First-principles data

[r²SCAN+rVV10] short-circuited RuAl(110)/ZrO2(001)/RuAl(110) capacitor with a ferroelectric Pca2_1 film, 8 cation planes thick, CsCl-type RuAl strained to fit the film, abrupt single-domain model, polarization counted from cubic fluorite, polarized from bottom to top, with one O moved from the film's outermost layer into the electrode at the bottom interface, one per 80 Å², neutral cell, planes counted from the interface that the polarization points away from (remark: not checked against measurements): band shift ΔE in cation layer 1 (defective minus pristine, Fermi levels aligned) = -0.02 eV, band shift ΔE in cation layer 2 (defective minus pristine, Fermi levels aligned) = -0.08 eV, band shift ΔE in cation layer 3 (defective minus pristine, Fermi levels aligned) = -0.07 eV, band shift ΔE in cation layer 4 (defective minus pristine, Fermi levels aligned) = -0.05 eV, band shift ΔE in cation layer 5 (defective minus pristine, Fermi levels aligned) = -0.03 eV, band shift ΔE in cation layer 6 (defective minus pristine, Fermi levels aligned) = -0.02 eV